Task: estimate the r²SCAN result for the Sr-Au compound Sr6Au5 in Immm, no. 71.
Answer: imaginary part of the interband dielectric function at 3 eV 4.0 and imaginary part of the interband dielectric function at 5 eV 4.9

Task: estimate the r²SCAN result for Zr6C2NSe3 in C2/m, no. 12.
Answer: imaginary part of the interband dielectric function at 3 eV 11 and imaginary part of the interband dielectric function at 5 eV 10